DFT results

## tetragonal CaTe₂Y in P4/nmm
r2SCAN+rVV10 results
magnetization M: 0.0 μB/atom